First-principles data

## glassy HfSiO₄, reaction Hf-O + CH3OH → Hf-OCH3 + H-O of one molecule with one Hf-O bond, for a single site chosen for its low-energy transition state, bond length 2 Å, the Hf under attack bound to 6 O and the departing O to 1 Si and 1 Hf at 164° to that bond
transition-state theory on r2SCAN+rVV10 results
remark: not checked against measurements; a learned potential made the glass; other bonds change too; the search is unsure in glasses with a metal; includes the molecule's move from another atom, where it may react more easily; no tunnelling or back reaction
intrinsic rate constant at 400 °C with the molecule in place at the bond (log10 of the value in s⁻¹): 11.1
intrinsic rate constant at 900 °C with the molecule in place at the bond (log10 of the value in s⁻¹): 12.0

## Sb_Si defect near the polar-face SiO₂/4H-SiC interface, 1.3 Å deep in 4H-SiC from interface 2, SiO₂ on the (0001̄) C face, 4-fold C-coordinated site
HSE06 results
remark: one site in one model; includes a wider rearrangement of the stack; not converged with the cell's size; this method missed its lab check
+1/-1 trap level above the valence band edge of 4H-SiC: 2.29 eV
ε(+1/-1) relative to the conduction band minimum of 4H-SiC, measured downward: 0.85 eV
Et − Ev (+1/-1), a-SiO₂: 4.66 eV
separation between the amorphous SiO₂ conduction-band edge and the +1/-1 trap level, EC − Et: 2.82 eV

## α-gallium nitride, interstitial Ir atom, charge +2, spin 1/2, about Cs symmetry, nucleus: N with 1 Ir at 1.74 Å and 2 Ga at 1.90 to 2.12 Å, 1.74 Å from the atom with the most spin
r2SCAN on HSE06 geometries results
remark: this charge is never the stable one
atomic spin population (Voronoi partitioning): 0.307 electrons

## the first transition state in the aqueous cleavage of the Si-N bond of Si(OSi(OH)3)(OH)2-NHSiH3 (a cluster model of nitride with silica on it) by HF with HCl, 3 further explicit waters, etchant at 1 mol/L, its parts already together, associative path; at this point: Si-F forms and H transfer
ωB97M-V/SMD//B3LYP-D4 results
bond order (Wiberg) of the Si–N linkage to the departing fragment: 0.51
central Si atomic charge (IAO): 1.90 e
intrinsic atomic orbital (IAO) charge of the departing nitrogen: -0.95 e
WBI(Si–F, forming): 0.18